First-principles data

When the reaction [C6H6N]* + Ru(EtCp)2 → EtCp* + [C6H6N]Ru(EtCp) (Ru(EtCp)2 = bis(ethylcyclopentadienyl)ruthenium) at a full inhibitor layer of aniline (bound by aniline + OH* → C6H6N* + H2O; 4.6 per nm²), less one molecule per cell, on hydroxylated monoclinic HfO2(-111) slab with a terminal OH density of 2.3 nm⁻² and a bridging OH density of 2.3 nm⁻² (1.31 nm² surface unit cell, gas-phase pressure of 10 Pa) is calculated with transition-state theory on r²SCAN+rVV10 (remark: not checked against measurements; from a constrained structure, not a true saddle; with estimated vibrations), the log10(ν / s⁻¹) of the reaction out of the adsorbed state at 250 °C is 13.2 and the log10 of the surface reaction rate constant relative to the adsorbed state, k in s⁻¹, T = 250 °C is -47.9.